First-principles data

Calculations on an O atom (bonded to 2 In, 1 Ga and 1 Zn; 3.26 Å from the defect) at an O vacancy (charge +2; the missing O was bonded to 1 In, 1 Ga and 1 Zn; nearest metals Zn at 2.0 Å, In at 2.3 Å, Ga at 2.9 Å, Zn at 3.2 Å and Ga at 3.3 Å) in low-density a-InGaZnO$_4$ model with ρ = 4.75 g·cm⁻³ with HSE06 on r²SCAN geometries (remark: such values missed their lab check; a learned potential made the glass; the sign means little, as η is near 1) yield a ¹⁷O quadrupolar coupling constant C_Q of 1.60 MHz.